Simulation summary

Compound	Symmetry	System	Functional	Remark	Result
GaCo$_3$Ge$_2$	#191	(0001) face	PET-MAD, on structures that it relaxed and DFT didn't	on (0001), O next to Ge, H to Co	energy barrier for dissociating gaseous H$_2$O on the surface from a machine learning force field (MLFF), with structures optimised by the same model 0.72 eV; energy barrier for H$_2$O(ads) dissociation from a machine learning force field (MLFF), with structures optimised by the same model 0.89 eV; E$_{TS}$ for H$_2$O dissociation (relaxed and evaluated with an ML potential) 0.72 eV; H$_2$O dissociation final-state energy E$_{FS}$ (adjacent fragments, ML potential energies and geometries) -0.78 eV
Bi$_{25}$In$_{27}$O	#1	(001) face	PET-MAD, on structures that it relaxed and DFT didn't	on the InBi11 side of (001), with the saddle 0.23 eV below the gas	energy barrier for dissociating gaseous H$_2$O on the surface from a machine learning force field (MLFF), with structures optimised by the same model 0.00 eV
Au$_3$Pt$_{13}$Zr$_4$	#12	(001) face	PET-MAD, on structures that it relaxed and DFT didn't	on (001), O next to Au, H to Pt	energy barrier for dissociating gaseous H$_2$O on the surface from a machine learning force field (MLFF), with structures optimised by the same model 1.12 eV; energy barrier for H$_2$O(ads) dissociation from a machine learning force field (MLFF), with structures optimised by the same model 1.43 eV; E$_{TS}$ for H$_2$O dissociation (relaxed and evaluated with an ML potential) 1.12 eV; H$_2$O dissociation final-state energy E$_{FS}$ (adjacent fragments, ML potential energies and geometries) 0.98 eV
AuPt$_5$Ni$_{26}$Ge$_{29}$Si$_2$B	#6	(011) face	PET-MAD, on structures that it relaxed and DFT didn't	on the Ge7B side of (011), with the saddle 0.05 eV below the gas	energy barrier for dissociating gaseous H$_2$O on the surface from a machine learning force field (MLFF), with structures optimised by the same model 0.00 eV
AlHf$_2$N MAX phase	-	(0001) face	PET-MAD, on structures that it relaxed and DFT didn't	on the Al side of (0001), with the saddle 0.35 eV below the gas	energy barrier for dissociating gaseous H$_2$O on the surface from a machine learning force field (MLFF), with structures optimised by the same model 0.00 eV
Au$_3$AgPd$_4$Ni$_2$	#12	(001) face	PET-MAD, on structures that it relaxed and DFT didn't	on (001), O next to Ag and Au, H to Au	energy barrier for dissociating gaseous H$_2$O on the surface from a machine learning force field (MLFF), with structures optimised by the same model 1.20 eV; energy barrier for H$_2$O(ads) dissociation from a machine learning force field (MLFF), with structures optimised by the same model 1.63 eV; E$_{TS}$ for H$_2$O dissociation (relaxed and evaluated with an ML potential) 1.20 eV; H$_2$O dissociation final-state energy E$_{FS}$ (adjacent fragments, ML potential energies and geometries) 0.84 eV
FeCrP$_2$O$_8$	#12	(11$\bar{2}$) face	PET-MAD, on structures that it relaxed and DFT didn't	on (11−2), O next to Cr, H to O	energy barrier for dissociating gaseous H$_2$O on the surface from a machine learning force field (MLFF), with structures optimised by the same model 0.37 eV; energy barrier for H$_2$O(ads) dissociation from a machine learning force field (MLFF), with structures optimised by the same model 1.44 eV; E$_{TS}$ for H$_2$O dissociation (relaxed and evaluated with an ML potential) 0.37 eV; H$_2$O dissociation final-state energy E$_{FS}$ (adjacent fragments, ML potential energies and geometries) 0.35 eV
TiZrHfSi$_4$SbSe	#38	(001) face	PET-MAD, on structures that it relaxed and DFT didn't	on the first side of (001), O next to Zr, H to Se	energy barrier for dissociating gaseous H$_2$O on the surface from a machine learning force field (MLFF), with structures optimised by the same model 1.35 eV; energy barrier for H$_2$O(ads) dissociation from a machine learning force field (MLFF), with structures optimised by the same model 1.75 eV; E$_{TS}$ for H$_2$O dissociation (relaxed and evaluated with an ML potential) 1.35 eV; H$_2$O dissociation final-state energy E$_{FS}$ (adjacent fragments, ML potential energies and geometries) 1.26 eV
CaZrP2	R-3m	(10-14) surface	PET-MAD, on structures that it relaxed and DFT didn't	on (10−14), with the saddle 0.05 eV below the gas	energy barrier for dissociating gaseous H$_2$O on the surface from a machine learning force field (MLFF), with structures optimised by the same model 0.00 eV
VTaO$_5$	#85	(100) face	PET-MAD, on structures that it relaxed and DFT didn't	on (100), with the saddle 0.98 eV below the gas	energy barrier for dissociating gaseous H$_2$O on the surface from a machine learning force field (MLFF), with structures optimised by the same model 0.00 eV
Al$_6$PtPd$_2$	#71	(101) face	PET-MAD, on structures that it relaxed and DFT didn't	on (101), with the saddle 0.36 eV below the gas	energy barrier for dissociating gaseous H$_2$O on the surface from a machine learning force field (MLFF), with structures optimised by the same model 0.00 eV
Au$_3$CuPa$_2$	#69	(111) face	PET-MAD, on structures that it relaxed and DFT didn't	on the Au side of (111), with the saddle 0.95 eV below the gas	energy barrier for dissociating gaseous H$_2$O on the surface from a machine learning force field (MLFF), with structures optimised by the same model 0.00 eV
WV$_5$O$_{12}$	#65	(010) face	PET-MAD, on structures that it relaxed and DFT didn't	on (010), O next to V, H to O	energy barrier for dissociating gaseous H$_2$O on the surface from a machine learning force field (MLFF), with structures optimised by the same model 0.35 eV; energy barrier for H$_2$O(ads) dissociation from a machine learning force field (MLFF), with structures optimised by the same model 1.40 eV; E$_{TS}$ for H$_2$O dissociation (relaxed and evaluated with an ML potential) 0.35 eV; H$_2$O dissociation final-state energy E$_{FS}$ (adjacent fragments, ML potential energies and geometries) 0.33 eV
Al$_2$Zn$_7$Mg$_{12}$	#147	(0001) face	PET-MAD, on structures that it relaxed and DFT didn't	on (0001), next to Mg	energy barrier for dissociating gaseous H$_2$O on the surface from a machine learning force field (MLFF), with structures optimised by the same model 0.28 eV; energy barrier for H$_2$O(ads) dissociation from a machine learning force field (MLFF), with structures optimised by the same model 0.72 eV; E$_{TS}$ for H$_2$O dissociation (relaxed and evaluated with an ML potential) 0.28 eV; H$_2$O dissociation final-state energy E$_{FS}$ (adjacent fragments, ML potential energies and geometries) -2.02 eV
Bi$_{39}$In$_{39}$CdO	#6	(001) face	PET-MAD, on structures that it relaxed and DFT didn't	on the second side of (001)	energy barrier for dissociating gaseous H$_2$O on the surface from a machine learning force field (MLFF), with structures optimised by the same model 0.00 eV